Crystal & System & Theory & Remark & Binding energy to the surface (negative if bound) [eV] & ΔE_ads relative to the clean surface (positive = weaker adsorption) [eV] \\
\hline
Co(Me-amd)2 adsorbed on Co/Si-terminated CoSi(100) precovered with 20.5 Co per nm² & 1.56 nm² cell, Me-amd: N,N'-dimethylacetamidinate & optB88-vdW//rev-vdW-DF2 & the same calculation in rev-vdW-DF2 missed its lab check on clean surfaces & -5.45 & -0.55 \\
Al(CH3)3 adsorbed on Rh(211) precovered with 5.6 Al per nm² & 1.07 nm² cell & r2SCAN+rVV10//rev-vdW-DF2 & the same calculation in rev-vdW-DF2 missed its lab check on clean surfaces; a pose with a barely broken bond is lower; an adsorbed state may be short-lived; it may split as it lands; the slab's lower magnetic state isn't used & -1.84 & 1.00 \\